Calculated properties

Ag2FBr in P4/nmm, tetragonal by PBE+D3 => formation energy from the elements -0.79 eV per atom
GeSSe, freestanding sheet by PET-OMAD-S (machine-learned potential) => formation energy from the elements -0.21 eV per atom
LiGaCl4 in C2/m by PBE+D3(BJ) => formation energy from the elements -1.47 eV per atom
NbMo2ReS8 in P-6m2, hexagonal by LDA (remark: doubtful: it includes the strain energy of another functional's geometry) => formation energy from the elements -1.14 eV per atom
VCrP8 in C2 by TPSS (remark: doubtful: it includes the strain energy of another functional's geometry) => formation energy from the elements -0.31 eV per atom
Ni3Ag3Sn2 in Pm, monoclinic by LAK (remark: doubtful: it includes the strain energy of another functional's geometry) => formation energy from the elements 0.19 eV per atom
AuGaH4 in Cmmm, orthorhombic by rev-vdW-DF2 => formation energy from the elements 0.29 eV per atom
ZrGeSi2O8 in P2/m, monoclinic by SCAN (remark: doubtful: it includes the strain energy of another functional's geometry) => formation energy from the elements -2.75 eV per atom
Si5GeN8 in Cc, monoclinic by PET-MAD-S 1.6 (machine-learned potential) => formation energy from the elements -1.12 eV per atom
TiVO4 in Imm2 by r2SCAN+D3(BJ)-ATM (remark: doubtful: it includes the strain energy of another functional's geometry) => formation energy from the elements -2.94 eV per atom
Ti4Co7Ge6 in Im-3m by PBE+rVV10L (remark: doubtful: it includes the strain energy of another functional's geometry) => formation energy from the elements -0.54 eV per atom
TiMoCN in R3m by LDA => formation energy from the elements -1.13 eV per atom